When BF* on Ir(100) is calculated with optB88-vdW//rev-vdW-DF2 (remark: the same calculation in rev-vdW-DF2 missed its lab check), the formation energy (against BH3(g), HF(g) and H2(g)) is -3.55 eV. When extra O atom at an interstitial site near the amorphous La$_{2}$O$_{3}$/amorphous SiO$_{2}$ interface (a-La$_{2}$O$_{3}$, 3.2 Å from interface 1, neighbours 4 La + 1 O at q = +2, 4 La at q = -2, E$_{F}$ = VBM of a-La$_{2}$O$_{3}$, μ from the O$_{2}$ molecule) is calculated with HISS (remark: one site in one model; includes a wider rearrangement of the stack; its depth differs with its charge; not checked against measurements), the formation energy (charge -1) is 2.52 eV. When SiH$_{2}$I at Ni-terminated Ni$_{2}$Si(100) (δ phase, b < a < c axis convention) precovered by 13.4 Si per nm² (slab area 1.05 × 10⁻¹⁴ cm² per cell) is calculated with optB88-vdW//rev-vdW-DF2 (remark: the same calculation in rev-vdW-DF2 missed its lab check on clean surfaces; the surface itself rearranges), the formation energy (against SiH4(g), HI(g) and H2(g)) is -1.88 eV. We ran rev-vdW-DF2 on O adatom on Rh(211) already carrying 3.7 CHC species/nm² (slab area 1.07 × 10⁻¹⁴ cm² per cell) (remark: this method missed its lab check on clean surfaces) and found that its formation energy (against H2O(g) and H2(g)) is 0.43 eV and its change in adsorption energy from the clean surface (positive if weaker) is 0.33 eV. When interstitial oxygen close to the interface of m-ZrO$_{2}$(001) with amorphous SiO$_{2}$ (3.6 Å into the monoclinic ZrO2 from interface 1, bonded to 1 O + 3 Zr at charge +2, bonded to 3 Zr at charge -2, Fermi level at the VBM of monoclinic ZrO2, against O2 molecules) is calculated with r2SCAN (remark: one site in one model; the defect moves or rebonds away from this site; not checked against measurements), the formation energy (charge 0) is 1.32 eV. We ran HISS on interstitial O at the interface between SiO$_{2}$ and Si$_{0.75}$Ge$_{0.25}$(001) strained to the Si lattice (3.7 Å into the amorphous SiO2 from interface 2, bonded to 1 O + 1 Si at charge 0, bonded to 2 Si at charge -2, Fermi level at the VBM of Si0.75Ge0.25, against O2 molecules) (remark: one site in one model; its depth differs with its charge; not checked against measurements) and found that its formation energy (charge -1) is 1.51 eV. When a vacant arsenic site near the boundary between the Al$_{2}$O$_{3}$ overlayer and gallium-terminated GaAs(001) (1.7 Å into the GaAs from interface 1, the upper cation-terminated (001) face of GaAs against Al2O3, at a site bonded to 4 Ga, Fermi level at the VBM of GaAs, against grey As) is calculated with HSE06 (remark: one site in one model; the defect moves or rebonds away from this site; includes a wider rearrangement of the stack; a lower state of another sort isn't counted; not converged with the cell's size; not checked against measurements), the formation energy (charge +1) is 2.20 eV. When Al(CH$_{3}$)$_{3}$Cl on Al/Cu-terminated η2-CuAl(001) (axis setting b < c < a) is calculated with optB88-vdW//rev-vdW-DF2 (remark: the same calculation in rev-vdW-DF2 missed its lab check), the formation energy (against Al(s), CH4(g), HCl(g) and H2(g)) is -1.13 eV. We ran r²SCAN+rVV10//rev-vdW-DF2 on Mo(NH2)(CO)4 adsorbed on Mo/N-terminated β-Mo2N(001) (remark: the same calculation in rev-vdW-DF2 missed its lab check; a ligand is bound by another atom than usual) and found that its formation energy (against Mo(s), CH4(g), H2O(g), NH3(g) and H2(g)) is 3.93 eV. When Ni(cyclo[C(CHCH3)CHCHCHCH])(EtCp) adsorbed on Ni/Si-terminated NiSi(010) (axes b < a < c) is calculated with r²SCAN+rVV10//rev-vdW-DF2 (remark: the same calculation in rev-vdW-DF2 missed its lab check; an adsorbate's ring lies on the surface, and has nearly left its metal), the formation energy (against Ni(s), CH4(g) and H2(g)) is 13.06 eV. We ran HISS on a vacant oxygen site near the boundary between the HfO$_{2}$ overlayer and gallium-terminated GaAs(001) (0.4 Å into the amorphous HfO2 from interface 2, the lower cation-terminated (001) face of GaAs against HfO2, at a site bonded to 2 Ga + 1 Hf, Fermi level at the VBM of GaAs, against O2 molecules) (remark: one site in one model; a lower structure may be missing; not checked against measurements) and found that its formation energy (charge +2) is 3.78 eV. We ran rev-vdW-DF2 on atomic H adsorbed on Ru(10-15) precovered with 11.8 B per nm² (1.35 nm² cell) (remark: this method missed its lab check on clean surfaces) and found that its formation energy (against H2(g)) is -0.60 eV and its change in adsorption energy from the clean surface (positive if weaker) is 0.04 eV. When Hf(CH2)(CH3)Cp2 adsorbed on Si-terminated HfSi(210) (axes b < c < a) is calculated with optB88-vdW//rev-vdW-DF2 (remark: the same calculation in rev-vdW-DF2 missed its lab check), the formation energy (against Hf(s), CH4(g) and H2(g)) is 9.35 eV. We ran r²SCAN+rVV10//rev-vdW-DF2 on adsorbed CH$_{3}$CHI on Mo(110) with preadsorbed F at 10.7 atoms/nm² (slab area 1.12 × 10⁻¹⁴ cm² per cell) (remark: the same calculation in rev-vdW-DF2 missed its lab check on clean surfaces; the layer rearranges into a higher form than its reference, and a lower one may exist; an adsorbed state may be short-lived; the layer has a lower arrangement that the search missed) and found that its formation energy (against CH4(g), HI(g) and H2(g)) is 0.89 eV. We ran HSE06 on Nb_Hf defect near the interface between amorphous HfO$_{2}$ and the amorphous SiO$_{2}$ beneath it (0.2 Å into the amorphous HfO2 from interface 2, at a site bonded to 7 O, Fermi level at the VBM of amorphous HfO2, against bcc Nb and hcp Hf) (remark: one site in one model; not converged with the cell's size; a hybrid's energy for a metal is a doubtful reference; not checked against measurements) and found that its formation energy (charge -1) is 7.28 eV and its formation energy (charge -2) is 12.02 eV. We ran RPBE//rev-vdW-DF2 on atomic Ta adsorbed on Al-terminated Al3Ta(110) precovered with 17.9 Ta per nm² (1.4 nm² cell) (remark: the same calculation in rev-vdW-DF2 missed its lab check on clean surfaces) and found that its formation energy (against Ta(s)) is 0.25 eV and its change in adsorption energy from the clean surface (positive if weaker) is -1.78 eV. When a Si vacancy near the interface of HfO2/SiO2 on Si(110) (4.4 Å into the Si from interface 1, the upper (110) face of Si against SiO2, at a site bonded to 4 Si, Fermi level at the VBM of Si, against Si) is calculated with HISS (remark: one site in one model; a nearby site is lower; a lower state of another sort isn't counted; not checked against measurements), the formation energy (charge +1) is 3.99 eV, the formation energy (charge 0) is 4.31 eV and the formation energy (charge -2) is 6.58 eV. We ran HSE06 on interstitial O near the interface of Hf0.5Zr0.5O2/SiO2 on Si(001) (0.1 Å into the Si from interface 4, the lower (001) face of Si against SiO2, bonded to 2 Si at charge 0, bonded to 2 Si at charge -2, Fermi level at the VBM of Si, against O2 molecules) (remark: one site in one model; the defect moves or rebonds away from this site; not checked against measurements) and found that its formation energy (charge 0) is -4.17 eV. We ran r²SCAN+rVV10//rev-vdW-DF2 on atomic N on Al–Sc-terminated Al$_{3}$Sc(111) in the presence of 12.1 preadsorbed N per nm² (slab area 1.16 × 10⁻¹⁴ cm² per cell) (remark: the same calculation in rev-vdW-DF2 missed its lab check on clean surfaces; the surface itself rearranges; the layer rearranges into a lower form than its reference; the layer has a lower arrangement that the search missed; may include a further rebuilding of the surface) and found that its formation energy (against NH3(g) and H2(g)) is -1.76 eV and its change in adsorption energy from the clean surface (positive if weaker) is -1.52 eV. When a near-interface interstitial H atom in the Si$_{3}$N$_{4}$-on-GaN(1$\bar{1}$00) stack (0.0 Å into the GaN from interface 2, bonded to 1 N at charge +1, bonded to 1 Si at charge -1, Fermi level at the VBM of GaN, against H2 molecules) is calculated with HSE06 (remark: one site in one model; its depth differs with its charge; not checked against measurements), the formation energy (charge +1) is -2.70 eV and the formation energy (charge -1) is 4.26 eV. When HCO adsorbed at the Si-terminated ZrSi$_{2}$(021) surface, indexed with c < a < b is calculated with rev-vdW-DF2 (remark: this method missed its lab check), the formation energy (against CH4(g), H2O(g) and H2(g)) is 1.15 eV. When a near-interface V_C at SiO$_{2}$/4H-SiC(1$\bar{1}$00) (2.1 Å into the 4H-SiC from interface 2, at a site bonded to 4 Si, Fermi level at the VBM of 4H-SiC, against graphite) is calculated with HISS (remark: one site in one model; the defect moves or rebonds away from this site; not checked against measurements), the formation energy (charge +2) is 0.38 eV and the formation energy (charge +1) is 2.36 eV. When AlH(CH$_{3}$) adsorbed on the Ir-precovered (15.6 nm⁻²), Al/Ir-terminated (110) surface of IrAl (slab area 1.02 × 10⁻¹⁴ cm² per cell) is calculated with rev-vdW-DF2 (remark: this method missed its lab check on clean surfaces; a bond is so stretched that an adsorbate may be little more than its pieces; an adsorbed state may be short-lived), the formation energy (against Al(s) and CH4(g)) is -2.32 eV and the change in adsorption energy from the clean surface (positive if weaker) is -0.49 eV. When AlClI$_{3}$ adsorbed on Al/Cu-terminated θ-CuAl$_{2}$(101) is calculated with r²SCAN+rVV10//rev-vdW-DF2 (remark: the same calculation in rev-vdW-DF2 missed its lab check; some starts fell apart, so it may be short-lived), the formation energy (against Al(s), HCl(g), HI(g) and H2(g)) is -5.78 eV. We ran rev-vdW-DF2 on Ni(CO)$_{3}$(ads) on NiSi$_{2}$(111) with Si termination and a precoverage of 15.6 Si/nm² (slab area 1.15 × 10⁻¹⁴ cm² per cell) (remark: this method missed its lab check on clean surfaces) and found that its formation energy (against Ni(s), CH4(g), H2O(g) and H2(g)) is 5.31 eV. We ran r²SCAN+rVV10//rev-vdW-DF2 on SiH3SiH2 adsorbed on Si-terminated CoSi2(111) precovered with 1.3 iPr-amd per nm² (1.49 nm² cell, iPr-amd: N,N'-diisopropylacetamidinate) (remark: the same calculation in rev-vdW-DF2 missed its lab check on clean surfaces) and found that its formation energy (against SiH4(g) and H2(g)) is -1.03 eV. We ran HISS on a Si vacancy near the interface of Al2O3 on 4H-SiC(0001) (5.9 Å into the 4H-SiC from interface 1, the Si face, (0001), of 4H-SiC against Al2O3, at a site bonded to 4 C, Fermi level at the VBM of 4H-SiC, against Si) (remark: one site in one model; not checked against measurements) and found that its formation energy (charge -1) is 10.04 eV, its formation energy (charge -2) is 12.86 eV, its formation energy (charge -3) is 15.98 eV and its formation energy (charge -4) is 19.61 eV. We ran HISS on an N vacancy near the interface of SiO2 on Si3N4 (model 2) (d = 4.9 Å into a-Si$_{3}$N$_{4}$ from interface 2, 3 Si nearest neighbors, E$_{F}$ − E$_{V}$(a-Si$_{3}$N$_{4}$) = 0, N$_{2}$-molecule chemical potential) (remark: one site in one model; not converged with the cell's size; not checked against measurements) and found that its formation energy (charge 0) is 4.26 eV, its formation energy (charge -2) is 11.69 eV and its formation energy (charge -3) is 15.34 eV. When interstitial F in non-crystalline In-Ga oxide of metal ratio In:Ga = 3:1 (site where it relaxes to a fluoride ion in the -1 charge state, F coordinated to Ga (1.98 Å) and In (2.24 Å), Fermi level at the CBM, relative to ½F$_{2}$) is calculated with DD-PBE0 (remark: a learned potential made the glass; not checked against measurements; one site in one model; includes a lasting rearrangement of the glass), the formation energy (charge -1) is -2.95 eV. When the N$_{2}$ interstitial in amorphous In-Zn oxide with a cation ratio of In:Zn = 1:5 (at a void-edge site hosting molecular N$_{2}$ at q = 0, neither N coordinated to a metal, E$_{F}$ = E$_{C}$, N$_{2}$ gas reference) is calculated with HSE06 (remark: a learned potential made the glass; not checked against measurements; without dispersion; one site in one model; includes a lasting rearrangement of the glass), the formation energy (charge 0) is 1.92 eV. When an In vacancy near the interface of HfO$_{2}$ on an In-terminated InAs(001) surface (0.2 Å into the InAs from interface 2, the lower cation-terminated (001) face of InAs against HfO2, at a site bonded to 2 As + 3 O, Fermi level at the VBM of InAs, against tetragonal In) is calculated with r2SCAN (remark: one site in one model; includes a wider rearrangement of the stack; the carrier is trapped on other atoms nearby; the defect moves or rebonds away from this site; not converged with the cell's size; not checked against measurements), the formation energy (charge 0) is 3.03 eV. We ran HSE06 on As-vacancy defect near the interface between Al$_{2}$O$_{3}$ and In$_{0.5}$Ga$_{0.5}$As(110) (9.1 Å into the In0.5Ga0.5As from interface 2, the lower (110) face of In0.5Ga0.5As against Al2O3, at a site bonded to 2 Ga + 2 In, Fermi level at the VBM of In0.5Ga0.5As, against grey As) (remark: one site in one model; not checked against measurements) and found that its formation energy (charge +3) is 2.74 eV, its formation energy (charge +2) is 2.80 eV, its formation energy (charge +1) is 2.26 eV, its formation energy (charge 0) is 3.07 eV, its formation energy (charge -1) is 3.56 eV and its formation energy (charge -2) is 4.76 eV.